Simulation summary

According to HSE06, Ba2Rh (Fm-3m) (keeping the Sr2Rh lattice) has a lowest optical phonon at the zone centre (negative if imaginary) of 76.68 cm⁻¹.
According to r2SCAN, ZrNbAs (I4/mmm) (keeping the ZrNbSb lattice) has a lowest optical phonon at the zone centre (negative if imaginary) of 90.55 cm⁻¹.
At the MACE-MPA-0 (machine-learned potential) level, Be3Mg5S6Se2 (P3m1) shows a lowest optical phonon at the zone centre (negative if imaginary) of 25.03 cm⁻¹.
According to PET-MAD-S 1.6 (machine-learned potential), Cs5AgCl4 (I4/mmm) ([001] axis strained uniaxially by -0.8%) has a lowest optical phonon at the zone centre (negative if imaginary) of 16.25 cm⁻¹.
At the HSE12s level, Sn3GeO8 (P-4m2) (at 2.5 GPa) shows a lowest optical phonon at the zone centre (negative if imaginary) of 57.36 cm⁻¹.
At the SevenNet-0+D3(BJ) (machine-learned potential) level, RuNO2F6 (Cmmm) (1.5 GPa) shows a lowest optical phonon at the zone centre (negative if imaginary) of -33.77 cm⁻¹.
At the HSE06 level, CaYAg2Ge2 (P-3m1) shows a lowest optical phonon at the zone centre (negative if imaginary) of -33.34 cm⁻¹.
At the r2SCAN level, Rb4AlGa3Si2Ge2 (Imm2) (ε = +2.4% along [001], all other strain components zero) shows a lowest optical phonon at the zone centre (negative if imaginary) of 45.45 cm⁻¹.
According to HSE06, beta-WB (Cmcm) (-1.2% uniaxial strain along [010]) has a lowest optical phonon at the zone centre (negative if imaginary) of 166.9 cm⁻¹.
At the PBEsol level, NaAlNH (P6_3mc) shows a lowest optical phonon at the zone centre (negative if imaginary) of 101.0 cm⁻¹, a mean electronic relative permittivity of 4.038, a long-wavelength refractive index (mean over directions) of 2.009 and a birefringence (extraordinary less ordinary index) of 0.033.
At the PET-MAD-S 1.6 (machine-learned potential) level, RaCd2Sb2 (P-3m1) (keeping the RaCd2As2 lattice) shows a lowest optical phonon at the zone centre (negative if imaginary) of 48.89 cm⁻¹.
According to PET-OMAD-S (machine-learned potential), HfNb2Mo (P4/mmm) (shear strain of +1.5% between the [001] and [100] directions) has a lowest optical phonon at the zone centre (negative if imaginary) of 100.6 cm⁻¹.
According to MACE-MPA-0 (machine-learned potential), AgPdCuSn (I-4m2) has a lowest optical phonon at the zone centre (negative if imaginary) of 83.90 cm⁻¹.
At the optB88-vdW level, Ag2TeI6 (P-31m) shows a lowest optical phonon at the zone centre (negative if imaginary) of 20.45 cm⁻¹.
At the PBEsol level, HfPdCuIn (F-43m) (+1.5% isotropic strain within the (110) plane) shows a lowest optical phonon at the zone centre (negative if imaginary) of 98.74 cm⁻¹.
At the PBEsol level, TiAgB (Cmcm) (+1.2% biaxial strain in the (100) plane) shows a lowest optical phonon at the zone centre (negative if imaginary) of 146.2 cm⁻¹.
At the PET-MAD-S 1.6 (machine-learned potential) level, VZn3Cu2 (P4/mmm) shows a lowest optical phonon at the zone centre (negative if imaginary) of 94.00 cm⁻¹.
According to PET-OMAD-S+D3(BJ) (machine-learned potential), Bi4Te3S3 (Pmn21) (+2.25% shear strain between [010] and [100]) (remark: doubtful: it relaxed to a cell whose proportions differ from the given one's by over 8%) has a lowest optical phonon at the zone centre (negative if imaginary) of 17.08 cm⁻¹.
According to HSE06, SrRuTeO6 (P312) ([0001] axis strained uniaxially by -0.8%) has a lowest optical phonon at the zone centre (negative if imaginary) of 121.7 cm⁻¹.
At the PBEsol level, WO3 (Pm-3m) (+3.6% biaxial strain in the (111) plane) shows a lowest optical phonon at the zone centre (negative if imaginary) of -331.6 cm⁻¹.
According to r2SCAN, PtNi3O6 (R3) (+3% isotropic strain within the (0001) plane) has a lowest optical phonon at the zone centre (negative if imaginary) of 174.5 cm⁻¹.
At the PBEsol level, Ti2N2O (I4/mmm) (keeping the Zr2N2O lattice) shows a lowest optical phonon at the zone centre (negative if imaginary) of -190.2 cm⁻¹.
At the PBEsol+D3(BJ)-ATM level, KRbNaBiF6 (F-43m) shows a lowest optical phonon at the zone centre (negative if imaginary) of -95.10 cm⁻¹, a mean electronic relative permittivity of 2.318, a long-wavelength refractive index (mean over directions) of 1.522 and a birefringence (extraordinary less ordinary index) of 0.000.
At the PBEsol level, HfTa3Rh4 (Cm) (-0.8% isotropic strain within the (001) plane) shows a lowest optical phonon at the zone centre (negative if imaginary) of 74.56 cm⁻¹.
At the HSE06 level, K2ThCu2S4 (C2/m) (at 3 GPa) shows a lowest optical phonon at the zone centre (negative if imaginary) of 79.12 cm⁻¹.
According to PBEsol, AsNO (I2_12_12_1) has a lowest optical phonon at the zone centre (negative if imaginary) of 175.6 cm⁻¹, a mean lattice thermal conductivity at 300 K of 21.66 W/(m K) and a mean lattice thermal conductivity at 300 K with a single isotope of each element of 21.67 W/(m K).
According to PET-OMat-S (machine-learned potential), In3Al2N3P2 (R3m) (keeping the Ga3Al2N3P2 lattice) has a lowest optical phonon at the zone centre (negative if imaginary) of -35.28 cm⁻¹.
According to PBEsol, YIn2GaN4 (P3m1) has a lowest optical phonon at the zone centre (negative if imaginary) of 56.91 cm⁻¹.
According to HSE06, As3BN4 (P-43m) has a lowest optical phonon at the zone centre (negative if imaginary) of -271.3 cm⁻¹.
According to PET-OMAD-S+D3(BJ) (machine-learned potential), Al4SbAs3 (P21) has a lowest optical phonon at the zone centre (negative if imaginary) of 64.38 cm⁻¹.
According to PBEsol, V6CN2 (P312) has a lowest optical phonon at the zone centre (negative if imaginary) of 205.1 cm⁻¹, a resistivity from phonons at 300 K (in the basal plane) of 31.93 μΩ cm, a resistivity from phonons at 300 K (along c) of 23.16 μΩ cm, an electron-phonon coupling constant λ of 0.335 and an electrons' mean free path at 300 K of 4.835 nm.
According to r2SCAN, Sr4CdHgP2As2 (Pm) has a lowest optical phonon at the zone centre (negative if imaginary) of 22.10 cm⁻¹.